First-principles data

An O atom (bonded to 1 In, 1 Ga and 1 Zn; 2.79 Å from the defect) at interstitial H (charge -1; as H on metal; nearest metals In at 1.9 Å, Zn at 1.9 Å, Zn at 2.5 Å, In at 3.2 Å and In at 3.3 Å) in amorphous InGaZnO4 (cooled at 3 K/ps) was studied in r²SCAN (remark: such values missed their lab check; a learned potential made the glass; usually not the lowest form at this charge; includes a lasting rearrangement of the glass), where its ¹⁷O quadrupolar coupling constant C_Q equals -4.64 MHz and its η (EFG) equals 0.82. Within LAK on r2SCAN geometries, an O atom (bonded to 1 In, 1 Ga and 1 Zn; to 2 In, 1 Ga and 1 Zn without the defect; 2.73 Å from the defect) at interstitial H (charge -1; as a hydroxyl; nearest metals Zn at 2.4 Å, Zn at 2.5 Å, In at 2.7 Å, Zn at 2.9 Å and Zn at 3.3 Å) in amorphous In-Ga-Zn oxide (In:Ga:Zn = 5:1:6) (remark: such values missed their lab check; a learned potential made the glass; it may ionize in a larger cell; metals trap two of the electrons, and in HSE06 such forms are almost never as stable as charge +1) is found to have a ¹⁷O quadrupolar coupling constant C_Q of 4.15 MHz. An O atom (bonded to 1 In and 3 Zn; to 1 In and 2 Zn without the defect; 3.71 Å from the defect) at interstitial H (charge -1; as H on metal; nearest metals Zn at 1.6 Å, In at 1.9 Å, Zn at 2.4 Å, Zn at 2.7 Å and In at 2.8 Å) in amorphous oxide of In and Zn in the atomic ratio 1:1 was studied in LAK on r2SCAN geometries (remark: such values missed their lab check; a learned potential made the glass; usually not the lowest form at this charge), where its ¹⁷O quadrupolar coupling constant C_Q equals 2.83 MHz. An O atom (bonded to 3 In and 1 Zn at 2.07 to 2.33 Å) in amorphous oxide of In and Zn in the atomic ratio 2:1 (defect-free, melt-quenched sample 2) was studied in r²SCAN (remark: such values missed their lab check; a learned potential made the glass), where its ¹⁷O quadrupolar coupling constant C_Q equals -2.59 MHz and its η (EFG) equals 0.83. An O atom (bonded to 2 In and 1 Ga; 3.04 Å from the defect) at an O vacancy holding one H (charge -1; as H on metal; the missing O was bonded to 2 In and 2 Zn; nearest metals Zn at 2.0 Å, In at 2.3 Å, In at 2.4 Å, Ga at 2.5 Å and Zn at 2.6 Å) in a-In–Ga–Zn–O with cation ratio In:Ga:Zn = 3:1:1 was studied in r²SCAN (remark: such values missed their lab check; a learned potential made the glass; it may ionize in a larger cell; metals trap two of the electrons, and in HSE06 such forms are almost never as stable as charge +1), where its ¹⁷O quadrupolar coupling constant C_Q equals 3.26 MHz and its η (EFG) equals 0.55. An O atom (bonded to 1 In, 1 Ga and 2 Zn; to 1 In, 1 Ga and 1 Zn without the defect; 2.48 Å from the defect) at interstitial H (charge -1; as H on metal; nearest metals Zn at 1.7 Å, Ga at 1.7 Å, Zn at 2.8 Å, Zn at 2.9 Å and Ga at 3.1 Å) in amorphous In-Ga-Zn oxide (In:Ga:Zn = 5:1:3) was studied in LAK on r2SCAN geometries (remark: such values missed their lab check; a learned potential made the glass; usually not the lowest form at this charge; includes a lasting rearrangement of the glass), where its ¹⁷O quadrupolar coupling constant C_Q equals -3.88 MHz. Within HSE06 on r2SCAN geometries, an O atom (bonded to 3 Ga; 2.74 Å from the defect) at an O vacancy holding one H (charge -1; as H on metal; the missing O was bonded to 4 Ga; nearest metals Ga at 1.2 Å, Ga at 1.5 Å, Ga at 3.2 Å, Ga at 3.4 Å and Ga at 3.4 Å) in glassy Ga₂O₃ (remark: such values missed their lab check; a learned potential made the glass; metals trap two of the electrons, and in HSE06 such forms are almost never as stable as charge +1) is found to have a ¹⁷O quadrupolar coupling constant C_Q of 5.67 MHz. Within HSE06 on r2SCAN geometries, an O atom (bonded to 1 Ga and 3 Zn; 3.58 Å from the defect) at an O vacancy holding two H (charge +2; as one H on metal and a hydroxyl; the missing O was bonded to 1 In, 1 Ga and 2 Zn; nearest metals Ga at 1.9 Å, Zn at 2.0 Å, Zn at 2.2 Å, In at 3.1 Å and Ga at 3.5 Å) in amorphous In-Ga-Zn oxide (In:Ga:Zn = 1:3:6) (remark: such values missed their lab check; a learned potential made the glass; the sign means little, as η is near 1) is found to have a ¹⁷O quadrupolar coupling constant C_Q of 3.44 MHz. An O atom (bonded to 3 In and 1 Zn; 3.89 Å from the defect) at interstitial H (charge +1; as a hydroxyl; nearest metals Ga at 2.6 Å, In at 2.6 Å, Ga at 2.7 Å, In at 2.8 Å and In at 3.0 Å) in amorphous In-Ga-Zn oxide (In:Ga:Zn = 2:3:1) was studied in r²SCAN (remark: such values missed their lab check; a learned potential made the glass), where its ¹⁷O quadrupolar coupling constant C_Q equals 1.91 MHz and its η (EFG) equals 0.35. Within r²SCAN, an O atom (bonded to 1 In, 1 Ga and 1 Zn; 3.41 Å from the defect) at interstitial H (charge +1; as a hydroxyl; nearest metals Ga at 2.2 Å, Ga at 2.5 Å, Ga at 2.7 Å, In at 2.8 Å and Ga at 3.3 Å) in a-In–Ga–Zn–O with cation ratio In:Ga:Zn = 2:2:1 (remark: such values missed their lab check; a learned potential made the glass) is found to have a ¹⁷O quadrupolar coupling constant C_Q of 5.14 MHz and a η (EFG) of 0.79. Within r²SCAN, an O atom (bonded to 4 Ga; 3.04 Å from the defect) at interstitial H (charge -1; as H on metal; nearest metals Ga at 1.5 Å, Ga at 2.0 Å, Ga at 3.2 Å, Zn at 3.3 Å and Ga at 3.6 Å) in amorphous Ga-Zn oxide (Ga:Zn = 5:1) (remark: such values missed their lab check; a learned potential made the glass; usually not the lowest form at this charge; includes a lasting rearrangement of the glass) is found to have a ¹⁷O quadrupolar coupling constant C_Q of 2.98 MHz and a η (EFG) of 0.47. An O atom (bonded to 2 In and 1 Zn; 3.77 Å from the defect) at interstitial H (charge -1; as a hydroxyl; nearest metals Zn at 2.3 Å, In at 2.6 Å, In at 2.7 Å, In at 3.0 Å and In at 3.0 Å) in a-In–Ga–Zn–O with cation ratio In:Ga:Zn = 2:1:1 was studied in r²SCAN (remark: such values missed their lab check; a learned potential made the glass; it may ionize in a larger cell; metals trap two of the electrons, and in HSE06 such forms are almost never as stable as charge +1), where its ¹⁷O quadrupolar coupling constant C_Q equals 4.68 MHz and its η (EFG) equals 0.46.